Simulation summary

| Compound | Space group | Case | Functional | Result |
|---|---|---|---|---|
| Si2GeSn | Pmm2 | +4.5% (001) biaxial strain | GFN1-xTB (tight binding) | strain energy per atom 25.77 meV/atom; half-trace of the in-plane stress tensor (compression negative) 3.646 GPa |
| Ca2ZnNSb | P21/m | -1% (100) biaxial strain | DFT (PBEsol) | strain energy per atom 1.583 meV/atom; half-trace of the in-plane stress tensor (compression negative) -1.139 GPa |
| Sc3UCo6Ge2 | P3m1 | (0001)-plane biaxial strain: +3%, cell clamped out of plane | PET-OMat-S (machine-learned potential) | strain energy per atom 23.36 meV/atom; half-trace of the in-plane stress tensor (compression negative) 8.162 GPa |
| CdHg3Te4 | I-42m | -1% (100) biaxial strain | r2SCAN+rVV10 | strain energy per atom 0.769 meV/atom; half-trace of the in-plane stress tensor (compression negative) -0.365 GPa |
| 3R-copper(I) aluminate | - | +2% [0001] uniaxial strain, lateral dimensions fixed | PET-MAD-S 1.6 (machine-learned potential) | strain energy per atom 6.886 meV/atom; uniaxial normal stress (compression negative) 10.85 GPa |
| platinum | Fm-3m | -3.6% uniaxial strain parallel to [001] | GFN1-xTB (tight binding) | strain energy per atom -1.248 meV/atom; uniaxial normal stress (compression negative) 0.417 GPa |
| Cd3Zn3Se5Te | P3m1 | +1.6% (0001) biaxial strain | PET-MAD-S 1.6 (machine-learned potential) | strain energy per atom 3.853 meV/atom; half-trace of the in-plane stress tensor (compression negative) 1.421 GPa |
| Ga2SnTe | I-42d | +3% uniaxial strain along [100] | r2SCAN meta-GGA | strain energy per atom 3.953 meV/atom; uniaxial normal stress (compression negative) 1.486 GPa |